DFT results

- GaInNa2Se4 (#82): HSE calculated E_gap 2.62 eV
- Ga5As2Sb3 (#119), +2.4% strain along the [110] axis, no transverse cell relaxation: GGA-PBEsol calculated E_gap 0.00 eV